First-principles data

Task: estimate the PBEsol on HSE06 geometries result for a substitutional tungsten impurity in carbon (C) [Fd-3m] (charge state +1, S = 1/2, approximately D2d symmetry).
Answer: sum of C atomic spin populations 0.35 electrons and sum of W atomic spin populations 0.65 electrons

Task: estimate the DD-PBE0 on HSE06 geometries result for Cu on Si's site in 3C-SiC [F-43m] (3C polytype, charge -2, spin 1/2, about C1 symmetry).
Answer: sum of C atomic spin populations 0.54 electrons, sum of Cu atomic spin populations 0.40 electrons and sum of Si atomic spin populations 0.05 electrons